Simulation summary

* RhNb (P2/m): r2SCAN (remark: not checked against measurements; the lattice has imaginary phonons at 295 K in one or more functionals) Fermi surface area summed over both spins 39.3 Å⁻², mean Fermi velocity 4.76 ×10⁵ m/s, density of states at the Fermi level 0.957 states/(eV atom)
* NiB (nickel monoboride) (Cmcm): r2SCAN (remark: not checked against measurements) Fermi surface area summed over both spins 28.2 Å⁻², mean Fermi velocity 5.76 ×10⁵ m/s, density of states at the Fermi level 0.258 states/(eV atom)
* Pt2Mo (Immm): r2SCAN (remark: not checked against measurements; the lattice has imaginary phonons at 295 K in one or more functionals) Fermi surface area summed over both spins 36.4 Å⁻², mean Fermi velocity 6.33 ×10⁵ m/s, density of states at the Fermi level 0.602 states/(eV atom)
* osbornite (titanium nitride): LAK (remark: not checked against measurements) Fermi surface area summed over both spins 51.0 Å⁻², mean Fermi velocity 7.67 ×10⁵ m/s, density of states at the Fermi level 0.404 states/(eV atom)
* Ag2LiGe (Fm-3m): r²SCAN+SOC (remark: not checked against measurements) Fermi surface area summed over both spins 25.9 Å⁻², mean Fermi velocity 10.9 ×10⁵ m/s, density of states at the Fermi level 0.240 states/(eV atom)
* ScGe2 (Cmcm): LAK (remark: not checked against measurements) Fermi surface area summed over both spins 23.7 Å⁻², mean Fermi velocity 8.40 ×10⁵ m/s, density of states at the Fermi level 0.355 states/(eV atom)
* L12 Mg3In (Pm-3m): PBEsol (remark: not checked against measurements) Fermi surface area summed over both spins 33.9 Å⁻², mean Fermi velocity 11.8 ×10⁵ m/s, density of states at the Fermi level 0.407 states/(eV atom)
* Al3Pt2 (P-3m1): TASK (remark: not checked against measurements) Fermi surface area summed over both spins 17.6 Å⁻², mean Fermi velocity 11.5 ×10⁵ m/s, density of states at the Fermi level 0.155 states/(eV atom)
* AlTi2N MAX phase: TASK (remark: not checked against measurements) Fermi surface area summed over both spins 22.5 Å⁻², mean Fermi velocity 4.66 ×10⁵ m/s, density of states at the Fermi level 0.427 states/(eV atom)
* HfIr3 (Pm-3m): HSE06 (remark: not checked against measurements) Fermi surface area summed over both spins 31.8 Å⁻², mean Fermi velocity 7.75 ×10⁵ m/s, density of states at the Fermi level 0.464 states/(eV atom)
* AuCu3-type Ga3Sc: TASK (remark: not checked against measurements) Fermi surface area summed over both spins 32.4 Å⁻², mean Fermi velocity 10.1 ×10⁵ m/s, density of states at the Fermi level 0.395 states/(eV atom)
* Cu2La (P6/mmm): r2SCAN (remark: not checked against measurements) Fermi surface area summed over both spins 27.0 Å⁻², mean Fermi velocity 6.38 ×10⁵ m/s, density of states at the Fermi level 0.569 states/(eV atom)